Within PBEsol, the (110) surface of Fe2PtNi (Pmmm) (4.2 Å film) is found to have a mean NN distance of 2.434 Å, a slab thickness between the outermost nuclei of 2.156 Å and a minimum distance between any two atoms of 2.393 Å.
Within PBE, a (0001) slab of NbC (about 9 Å thick, with aluminum in place of the outermost niobium) is found to have a mean NN distance of 2.126 Å, a thickness t measured between outermost atomic centres of 6.655 Å and a distance from a substituent to the closest unsubstituted atom of the slab of 2.143 Å.
Within PBEsol, the (110) face of BiIn (F-43m) (thickness t = 9.5 Å) is found to have a mean NN distance of 2.894 Å, a slab thickness between the outermost nuclei of 7.804 Å and a minimum distance between any two atoms of 2.885 Å.
The (010) surface of SnS (Pnma) (4.0 Å film) was studied in PBEsol, where its mean NN distance equals 2.551 Å, its slab thickness between the outermost nuclei equals 1.947 Å and its minimum distance between any two atoms equals 2.551 Å.
Within PBEsol, the (010) face of Zn5S2Se2Te (Imm2) (thickness t = 6.0 Å) is found to have a mean NN distance of 2.359 Å and a minimum distance between any two atoms of 2.274 Å.
Within PBE, the (11-20) surface of GaAlP2 (P3m1) (3.9 Å film) is found to have a mean NN distance of 2.306 Å, a slab thickness between the outermost nuclei of 2.302 Å and a minimum distance between any two atoms of 2.303 Å.
Within rev-vdW-DF2, a sheet of graphite (C) (P63/mmc) (2 layers) is found to have a mean NN distance of 1.423 Å, a thickness t measured between outermost atomic centres of 3.341 Å and a mean interlayer distance of 3.340 Å.
Within PBE, the (010) face of ordered Sn0.5Si0.5O2 (Cmmm) (thickness t = 6.5 Å) is found to have a mean NN distance of 1.866 Å, a slab thickness between the outermost nuclei of 5.857 Å and a minimum distance between any two atoms of 1.751 Å.
The (010) face of Al8YK (C2/m) (thickness t = 4.3 Å) was studied in LDA, where its mean NN distance equals 2.724 Å, its slab thickness between the outermost nuclei equals 3.410 Å and its minimum distance between any two atoms equals 2.576 Å.
The (010) face of CdNa (Pmmn) (thickness t = 13.1 Å) was studied in PBEsol, where its mean NN distance equals 3.076 Å, its slab thickness between the outermost nuclei equals 12.00 Å and its minimum distance between any two atoms equals 3.006 Å.
The (100) face of ordered Ta0.5Nb0.5P (Imm2) (thickness t = 8.3 Å) was studied in PBEsol, where its mean NN distance equals 2.458 Å, its slab thickness between the outermost nuclei equals 6.620 Å and its minimum distance between any two atoms equals 2.373 Å.
The (100) face of InAu3 (I4/mmm) (thickness t = 8.3 Å) was studied in PBEsol, where its mean NN distance equals 2.862 Å, its slab thickness between the outermost nuclei equals 6.556 Å and its minimum distance between any two atoms equals 2.810 Å.
Within PBEsol, the (11-20) face of Hg5SSe2Te2 (R3m) (thickness t = 8.8 Å) is found to have a mean NN distance of 2.615 Å, a slab thickness between the outermost nuclei of 7.653 Å and a minimum distance between any two atoms of 2.473 Å.
A sheet of HfSSe (P21/m) (2 layers) was studied in r2SCAN+D3(BJ), where its mean NN distance equals 2.573 Å, its thickness t measured between outermost atomic centres equals 9.294 Å and its mean interlayer distance equals 6.129 Å.
Within PBE, the (110) surface of Hf3TiC2N2 (P4mm) (6.8 Å film) is found to have a mean NN distance of 2.179 Å, a slab thickness between the outermost nuclei of 4.733 Å and a minimum distance between any two atoms of 2.019 Å.
The (001) face of Co3Ir2 (Immm) (thickness t = 6.5 Å) was studied in PBE, where its mean NN distance equals 2.472 Å, its slab thickness between the outermost nuclei equals 4.867 Å and its minimum distance between any two atoms equals 2.433 Å.
An atomically thin sheet of romarchite (SnO) (layer count 5) was studied in rev-vdW-DF2, where its mean NN distance equals 2.245 Å, its thickness t measured between outermost atomic centres equals 21.86 Å and its mean interlayer distance equals 4.880 Å.
Within PBEsol, the (11-20) face of In2Ca (P6_3/mmc) (thickness t = 7.3 Å) is found to have a mean NN distance of 3.081 Å, a slab thickness between the outermost nuclei of 5.234 Å and a minimum distance between any two atoms of 2.942 Å.
Within LDA, the (110) face of InSb-I (thickness t = 11.4 Å) is found to have a mean NN distance of 2.787 Å, a slab thickness between the outermost nuclei of 9.687 Å and a minimum distance between any two atoms of 2.769 Å.
Within PBE, the (110) face of Al2CuNi (P4/mmm) (thickness t = 8.2 Å) is found to have a mean NN distance of 2.491 Å, a slab thickness between the outermost nuclei of 6.360 Å and a minimum distance between any two atoms of 2.413 Å.
Within PBEsol, the (100) face of TiWO4 (Imm2) (thickness t = 4.0 Å) is found to have a mean NN distance of 1.853 Å, a slab thickness between the outermost nuclei of 2.520 Å and a minimum distance between any two atoms of 1.829 Å.
Within PBEsol, the (010) face of TaTiSi4 (Amm2) (thickness t = 3.5 Å) is found to have a mean NN distance of 2.469 Å, a slab thickness between the outermost nuclei of 3.270 Å and a minimum distance between any two atoms of 2.368 Å.
The (101) face of Pb2Rh (I4/mcm) (thickness t = 11.0 Å) was studied in PBEsol, where its mean NN distance equals 2.780 Å, its slab thickness between the outermost nuclei equals 9.415 Å and its minimum distance between any two atoms equals 2.674 Å.
The (010) face of ordered NiGe0.5Si0.5 (Pmc2_1) (thickness t = 5.6 Å) was studied in PBEsol, where its mean NN distance equals 2.262 Å, its slab thickness between the outermost nuclei equals 4.079 Å and its minimum distance between any two atoms equals 2.225 Å.
A (10-11) slab of AlB2 (about 12 Å thick, with magnesium in place of the outermost aluminum) was studied in PBEsol, where its mean NN distance equals 1.897 Å, its thickness t measured between outermost atomic centres equals 11.01 Å and its distance from a substituent to the closest unsubstituted atom of the slab equals 2.328 Å.
The (100) face of Zr5C2N3 (C2/m) (thickness t = 3.6 Å) was studied in PBEsol, where its mean NN distance equals 2.135 Å, its slab thickness between the outermost nuclei equals 3.023 Å and its minimum distance between any two atoms equals 2.124 Å.
Within PBE, the (11-20) face of 2H-Ag (thickness t = 5.9 Å) is found to have a mean NN distance of 2.843 Å, a slab thickness between the outermost nuclei of 4.152 Å and a minimum distance between any two atoms of 2.843 Å.
A sheet of HgSiCSe (R3m) (1 layer) was studied in PBE+D3(BJ), where its mean NN distance equals 2.071 Å, its thickness t measured between outermost atomic centres equals 3.291 Å and its lattice parameter along the a axis equals 3.806 Å.
The (001) surface of Nb5Sb4 (I4/m) (5.4 Å film) was studied in PBE, where its mean NN distance equals 2.760 Å, its slab thickness between the outermost nuclei equals 4.237 Å and its minimum distance between any two atoms equals 2.634 Å.
Within PBEsol, the (010) face of HfLi2O3 (C2/c) (thickness t = 4.5 Å) is found to have a mean NN distance of 2.025 Å, a slab thickness between the outermost nuclei of 3.207 Å and a minimum distance between any two atoms of 1.942 Å.
The (010) face of Zn4Mg2S3Te3 (Cm) (thickness t = 6.2 Å) was studied in r2SCAN, where its mean NN distance equals 2.373 Å, its slab thickness between the outermost nuclei equals 4.935 Å and its minimum distance between any two atoms equals 2.245 Å.
Within PBEsol, the (001) face of Al2CuMg (Cmcm) (thickness t = 14.1 Å) is found to have a mean NN distance of 2.524 Å, a slab thickness between the outermost nuclei of 13.31 Å and a minimum distance between any two atoms of 2.464 Å.